| Formula | Space group | Theory | Result |
|---|---|---|---|
| ZnMgTeSe | R3m, no. 160 | G0W0 from r2SCAN (with r2SCAN's spin-orbit coupling added) | calculated direct bandgap Eg,dir (G0W0 with SOC) 2.83 eV; calculated difference between the direct and fundamental band gaps (G0W0+SOC) 0.00 eV |
| ScNdSb | I4/mmm, no. 139 | r2SCAN+rVV10 | density ρ 6.32 g/cm3; E_compound − E_competing phases -50 meV atom⁻¹; density of states at the Fermi level 0.88 per eV per atom |